DFT results

DFT (r2SCAN) run on monoclinic ordered PtSi0.75Ge0.25 [Pm, No. 6], -1.5% biaxial strain in the (001) plane finished: lattice constant a = 5.584 Å, lattice constant b = 3.569 Å, lattice constant c = 6.101 Å, density = 12.80 g/cm³, mean distance to the nearest neighbour = 2.423 Å, shortest distance from Pt to its first shell of neighbours = 2.396 Å
DFT (PBEsol) run on ZrTiSi2 [Pmmm] finished: lattice constant a = 3.760 Å, lattice constant b = 3.861 Å, lattice constant c = 4.356 Å, density = 5.126 g/cm³, mean distance to the nearest neighbour = 2.695 Å
DFT (r2SCAN) run on orthorhombic ZrSi2O6 [C222, No. 21], at 4.5 GPa finished: lattice constant a = 5.106 Å, lattice constant b = 9.692 Å, lattice constant c = 5.933 Å, density = 2.753 g/cm³, mean distance to the nearest neighbour = 1.638 Å, shortest distance from O to its first shell of neighbours = 1.596 Å
DFT (r2SCAN) run on hexagonal LaPt3B [P6/mmm, No. 191], +0.8% biaxial strain in the (0001) plane finished: lattice constant a = 5.495 Å, lattice constant c = 6.746 Å, density = 13.84 g/cm³, mean distance to the nearest neighbour = 2.429 Å, shortest distance from Pt to its first shell of neighbours = 2.230 Å, longest distance from Pt to its first shell of neighbours = 2.230 Å
DFT (PBEsol) run on rutile-type chromium dioxide finished: lattice constant a = 4.394 Å, lattice constant c = 2.890 Å, density = 4.998 g/cm³, mean distance to the nearest neighbour = 1.884 Å; vs experimental value: a = 4.41 Å, density = 4.83 g/cm³ (rutile)
DFT (PBE) run on PdAuSn8 [C222], -1% biaxial strain in the (001) plane finished: lattice constant a = 6.512 Å, lattice constant b = 11.58 Å, lattice constant c = 6.667 Å, density = 8.279 g/cm³, mean distance to the nearest neighbour = 2.830 Å, shortest distance from Sn to its first shell of neighbours = 2.820 Å
DFT (r2SCAN) run on orthorhombic VGeSi [Fdd2, No. 43], +0.75% uniaxial strain along [100] finished: lattice constant a = 4.674 Å, lattice constant b = 8.464 Å, lattice constant c = 8.222 Å, density = 6.193 g/cm³, mean distance to the nearest neighbour = 2.501 Å, shortest distance from Ge to its first shell of neighbours = 2.492 Å
PBE+D3(BJ) run on ZrReS4 [P-6m2], -1% biaxial strain in the (0001) plane finished: lattice constant a = 3.345 Å, lattice constant c = 11.78 Å, density = 5.902 g/cm³, mean distance to the nearest neighbour = 2.468 Å, shortest distance from Zr to its first shell of neighbours = 2.527 Å, longest distance from Zr to its first shell of neighbours = 2.527 Å
DFT (PBEsol) run on rhombohedral AlGaO3 [R3c, No. 161], -1% biaxial strain in the (11-20) plane finished: lattice constant a = 4.862 Å, lattice constant c = 13.07 Å, density = 5.343 g/cm³, mean distance to the nearest neighbour = 1.875 Å, shortest distance from Ga to its first shell of neighbours = 1.902 Å, longest distance from Ga to its first shell of neighbours = 2.101 Å
DFT (PBE) run on Nb3Mo5N8 [Cm], +0.8% uniaxial strain along [100] finished: lattice constant a = 10.07 Å, lattice constant b = 5.790 Å, lattice constant c = 5.722 Å, density = 8.668 g/cm³, mean distance to the nearest neighbour = 2.184 Å, shortest distance from N to its first shell of neighbours = 2.161 Å
DFT-LDA run on rhombohedral AuCuSn2 [R-3, No. 148] finished: lattice constant a = 7.264 Å, lattice constant c = 15.70 Å, density = 10.37 g/cm³, mean distance to the nearest neighbour = 2.602 Å, shortest distance from Sn to its first shell of neighbours = 2.615 Å, longest distance from Sn to its first shell of neighbours = 2.888 Å
DFT (PBEsol) run on orthorhombic GeSi2O6 [C222, No. 21] finished: lattice constant a = 5.143 Å, lattice constant b = 9.045 Å, lattice constant c = 5.667 Å, density = 2.832 g/cm³, mean distance to the nearest neighbour = 1.630 Å, shortest distance from Ge to its first shell of neighbours = 1.733 Å